DFT results

Formula & Symmetry & System & Theory & Remark & Electron effective mass [mₑ] \\
\hline
Ca2MgZn3O6 & R3 & -1% biaxial strain in the (0001) plane & PBE+D3(BJ) & - & 0.26 \\
ferroelectric orthorhombic ZrO$_{2}$ & - & +1% biaxial (001) strain at constant perpendicular cell length & r2SCAN & doubtful & 1.98 \\